Calculated properties

At the GGA-PBEsol level, Cd3SnS3Se [P4/mmm] shows a reflectance at 589 nm of 43.43 %, a refractive index at 589 nm of 3.497, an extinction coefficient at 589 nm of 2.123, a refractive index at 193 nm of 1.305 and an extinction coefficient at 193 nm of 1.826.